Simulation summary

YMn3Al4O12 (#204) by r2SCAN+U => calculated minimum direct band gap 2.98 eV